First-principles data

GLLB-SC predicts that CF-type Al2CaO4 has a me* of 0.92 m_e.